First-principles data

| Compound | Space group | Functional | Result |
|---|---|---|---|
| Cs3ThPu2Se6 | C2/m | r2SCAN+rVV10 | principal EFG component Vzz at the Th site 10.1 ×10²¹ V/m²; EFG asymmetry parameter η at the Th site 0.16; magnitude of the Th quadrupole coupling constant 760 MHz; Th NQR frequency ν_NQR (highest line) 227 MHz |
| Ta6NiRu5 | Immm | r2SCAN | principal EFG component Vzz at the Ni site -0.50 ×10²¹ V/m²; EFG asymmetry parameter η at the Ni site 0.40; magnitude of the Ni quadrupole coupling constant 1.96 MHz; Ni NQR frequency ν_NQR (highest line) 1.00 MHz |
| Y2Pd2Pt4B | I4/mmm | r2SCAN | principal EFG component Vzz at the B site 0.87 ×10²¹ V/m²; EFG asymmetry parameter η at the B site 0.00; magnitude of the B quadrupole coupling constant 0.853 MHz; B NQR frequency ν_NQR (highest line) 0.427 MHz |
| W2Ru5ZnB2 | P4/mbm | r2SCAN | principal EFG component Vzz at the W site -17.1 ×10²¹ V/m²; EFG asymmetry parameter η at the W site 0.78; principal EFG component Vzz at the Zn site -0.34 ×10²¹ V/m²; EFG asymmetry parameter η at the Zn site 0.00; magnitude of the Zn quadrupole coupling constant 1.02 MHz; Zn NQR frequency ν_NQR (highest line) 0.305 MHz |
| PuAl2 | Fd-3m | r2SCAN | principal EFG component Vzz at the Pu site 0.00 ×10²¹ V/m²; principal EFG component Vzz at the Al site 0.99 ×10²¹ V/m²; EFG asymmetry parameter η at the Al site 0.00; magnitude of the Al quadrupole coupling constant 3.49 MHz; Al NQR frequency ν_NQR (highest line) 1.05 MHz |
| Y2Ag2Al | Immm | r2SCAN | principal EFG component Vzz at the Y site -1.05 ×10²¹ V/m²; EFG asymmetry parameter η at the Y site 0.25; principal EFG component Vzz at the Ag site 9.34 ×10²¹ V/m²; EFG asymmetry parameter η at the Ag site 0.36; principal EFG component Vzz at the Al site 0.89 ×10²¹ V/m²; EFG asymmetry parameter η at the Al site 0.05 |
| Hf3V8Al | R3m | r2SCAN | principal EFG component Vzz at the Al site 0.10 ×10²¹ V/m²; EFG asymmetry parameter η at the Al site 0.52; magnitude of the Al quadrupole coupling constant 0.367 MHz; Al NQR frequency ν_NQR (highest line) 0.105 MHz |
| potassium pentafluoroaluminate | P4/mmm | r2SCAN | principal EFG component Vzz at the K site 1.46 ×10²¹ V/m²; EFG asymmetry parameter η at the K site 0.18; magnitude of the K quadrupole coupling constant 2.14 MHz; K NQR frequency ν_NQR (highest line) 1.07 MHz; principal EFG component Vzz at the Al site 2.61 ×10²¹ V/m²; EFG asymmetry parameter η at the Al site 0.00 |
| Ti5NbC4 | C2/m | r2SCAN | principal EFG component Vzz at the Nb site -3.38 ×10²¹ V/m²; EFG asymmetry parameter η at the Nb site 0.03; magnitude of the Nb quadrupole coupling constant 26.2 MHz; Nb NQR frequency ν_NQR (highest line) 4.36 MHz |
| Ag2MgFeF7 | Imma | r2SCAN+U | principal EFG component Vzz at the Mg site -1.06 ×10²¹ V/m²; EFG asymmetry parameter η at the Mg site 0.15; magnitude of the Mg quadrupole coupling constant 5.12 MHz; Mg NQR frequency ν_NQR (highest line) 1.53 MHz; principal EFG component Vzz at the Fe site 2.20 ×10²¹ V/m²; EFG asymmetry parameter η at the Fe site 0.37 |
| SrMgRhCu | R3m | r2SCAN | principal EFG component Vzz at the Sr site -8.11 ×10²¹ V/m²; EFG asymmetry parameter η at the Sr site 0.00; magnitude of the Sr quadrupole coupling constant 59.8 MHz; Sr NQR frequency ν_NQR (highest line) 9.97 MHz; principal EFG component Vzz at the Mg site 2.73 ×10²¹ V/m²; EFG asymmetry parameter η at the Mg site 0.00 |
| MnAmI6 | C2/m | r2SCAN+U+rVV10 | principal EFG component Vzz at the Mn site -0.52 ×10²¹ V/m²; EFG asymmetry parameter η at the Mn site 0.01; magnitude of the Mn quadrupole coupling constant 4.13 MHz; Mn NQR frequency ν_NQR (highest line) 1.24 MHz |
| AgIn2 | I41/amd | r2SCAN | principal EFG component Vzz at the Ag site -0.83 ×10²¹ V/m²; EFG asymmetry parameter η at the Ag site 0.00; principal EFG component Vzz at the In site -1.98 ×10²¹ V/m²; EFG asymmetry parameter η at the In site 0.31; magnitude of the In quadrupole coupling constant 37.0 MHz; In NQR frequency ν_NQR (highest line) 6.12 MHz |
| Li2Sn2S3 | C2/m | r2SCAN | principal EFG component Vzz at the Li site -0.049 ×10²¹ V/m²; EFG asymmetry parameter η at the Li site 0.75; magnitude of the Li quadrupole coupling constant 0.048 MHz; Li NQR frequency ν_NQR (highest line) 0.026 MHz; principal EFG component Vzz at the Sn site -15.3 ×10²¹ V/m²; EFG asymmetry parameter η at the Sn site 0.00 |
| Tl3InBr6 | P42/m | r2SCAN+rVV10 | principal EFG component Vzz at the In site -1.00 ×10²¹ V/m²; EFG asymmetry parameter η at the In site 0.44; magnitude of the In quadrupole coupling constant 18.7 MHz; In NQR frequency ν_NQR (highest line) 3.07 MHz |
| Ca2Cu3 | Immm | r2SCAN | principal EFG component Vzz at the Ca site -1.89 ×10²¹ V/m²; EFG asymmetry parameter η at the Ca site 0.78; magnitude of the Ca quadrupole coupling constant 1.87 MHz; Ca NQR frequency ν_NQR (highest line) 0.374 MHz |
| C15 HfW2 | Fd-3m | r2SCAN | principal EFG component Vzz at the Hf site 0.00 ×10²¹ V/m²; principal EFG component Vzz at the W site -12.2 ×10²¹ V/m²; EFG asymmetry parameter η at the W site 0.00 |
| SrCrC | P4/nmm | r2SCAN+rVV10 | principal EFG component Vzz at the Sr site -8.05 ×10²¹ V/m²; EFG asymmetry parameter η at the Sr site 0.00; magnitude of the Sr quadrupole coupling constant 59.4 MHz; Sr NQR frequency ν_NQR (highest line) 9.90 MHz; principal EFG component Vzz at the Cr site 8.99 ×10²¹ V/m²; EFG asymmetry parameter η at the Cr site 0.00 |
| Rb3SnSb3 | Cm | r2SCAN+rVV10 | principal EFG component Vzz at the Sn site -15.5 ×10²¹ V/m²; EFG asymmetry parameter η at the Sn site 0.35 |
| LiNd2HO3 | Immm | r2SCAN | principal EFG component Vzz at the Li site -0.32 ×10²¹ V/m²; EFG asymmetry parameter η at the Li site 0.30; magnitude of the Li quadrupole coupling constant 0.310 MHz; Li NQR frequency ν_NQR (highest line) 0.157 MHz; principal EFG component Vzz at the H site 0.24 ×10²¹ V/m²; EFG asymmetry parameter η at the H site 0.17 |
| Sr6Rh2Pd | P-31m | r2SCAN | principal EFG component Vzz at the Sr site 5.08 ×10²¹ V/m²; EFG asymmetry parameter η at the Sr site 0.75; magnitude of the Sr quadrupole coupling constant 37.5 MHz; Sr NQR frequency ν_NQR (highest line) 5.95 MHz; principal EFG component Vzz at the Rh site -0.41 ×10²¹ V/m²; EFG asymmetry parameter η at the Rh site 0.00 |
| Zr2Nb3W | R-3m | r2SCAN | principal EFG component Vzz at the Zr site 2.13 ×10²¹ V/m²; EFG asymmetry parameter η at the Zr site 0.00; magnitude of the Zr quadrupole coupling constant 9.06 MHz; Zr NQR frequency ν_NQR (highest line) 2.72 MHz; principal EFG component Vzz at the Nb site 4.31 ×10²¹ V/m²; EFG asymmetry parameter η at the Nb site 0.77 |
| Rh2FeSi | I4/mmm | r2SCAN | principal EFG component Vzz at the Rh site 1.70 ×10²¹ V/m²; EFG asymmetry parameter η at the Rh site 0.00; principal EFG component Vzz at the Fe site -1.67 ×10²¹ V/m²; EFG asymmetry parameter η at the Fe site 0.00; principal EFG component Vzz at the Si site -0.60 ×10²¹ V/m²; EFG asymmetry parameter η at the Si site 0.00 |
| NaLiSnSe2 | C2/m | r2SCAN+rVV10 | principal EFG component Vzz at the Na site -0.93 ×10²¹ V/m²; EFG asymmetry parameter η at the Na site 0.70; magnitude of the Na quadrupole coupling constant 2.34 MHz; Na NQR frequency ν_NQR (highest line) 1.26 MHz; principal EFG component Vzz at the Li site 0.04 ×10²¹ V/m²; EFG asymmetry parameter η at the Li site 0.29 |